DFT results

Within DFT (PBE), Zr2NTe [Pmm2, #25] (under biaxial strain of -3% in the (100) plane) is found to have a cell volume per atom of 17.6 Å3/atom.
TiYAl2O6 [P-3m1] (+6.75% shear strain between [1-100] and [0001]) was studied in PW91 (remark: doubtful: the average over energy may be far from the value at the Fermi level itself, and can even change the other way), where its average DOS within approximately ±0.2 eV of the Fermi level equals 0.256 states/eV per atom.
TaPb2FeO6 [Fm-3m, #225] was studied in DFT (PBEsol), where its magnetic moment per atom equals 0.50 μB/atom.
LiKH2S2 [P-4m2, #115] (at p = 8 GPa) was studied in PBE+D3(BJ), where its mh* (harmonic average over directions) equals 1.648 mₑ.